First-principles data

- Sn3ZnO4 (R3m): rev-vdW-DF2 hole mass (harmonic mean over directions) 1.565 m_e
- ordered Ge0.75Si0.25O2 (P2), under biaxial strain of +1% in the (001) plane: GLLB-SC hole mass (harmonic mean over directions) 1.270 m_e
- Al2InGaO6 (R3): WC (remark: doubtful) hole mass (harmonic mean over directions) 1.605 m_e
- Sn7ZnO8 (Pmm2), -1.5% biaxial strain in the (001) plane, other dimensions held: DFT (LDA) hole mass (harmonic mean over directions) 1.465 m_e
- InRbCs2F6 (Fm-3m), -3% uniaxial deformation along [111]: PBE+D3(BJ) (remark: doubtful) hole mass (harmonic mean over directions) 1.886 m_e
- perovskite potassium zinc fluoride (Pm-3m), -1% uniaxial deformation along [001]: rSCAN (remark: doubtful) hole mass (harmonic mean over directions) 1.124 m_e
- ordered GaAl0.5In0.5S3 (Cm): DFT (PBE) (remark: doubtful) hole mass (harmonic mean over directions) 1.068 m_e
- ilmenite-type magnesium metagermanate: DFT (PBE) hole mass (harmonic mean over directions) 2.076 m_e